| Formula | Case | Theory | Remark | max. Cl depth relative to the highest host atom (positive below, negative above) [angstrom] | Minimum projectile–Br distance along the trajectory [angstrom] | Largest recoil energy imparted to any one silicon atom of the target [eV] | Largest recoil energy imparted to any one bromine atom of the target [eV] |
|---|---|---|---|---|---|---|---|
| Si(100)-(2×1) surface with all dimers doubly occupied by Br (one per dimer atom) | one impact of a neutral 5 eV Cl atom, incident along the normal, on a line that passes 0.93 Å from Br 2.1 Å above the top and 0.70 Å from Si at the top, slab at 0 K | r2SCAN molecular dynamics | one trajectory, not a mean | -3.42 | 1.87 | 0.23 | 2.50 |